DFT results

[r²SCAN] Hf3Ir2Zn (P4/mmm): volume = 18 Å³/atom
[r²SCAN] TiVWAl (F-43m, #216): volume = 15 Å³/atom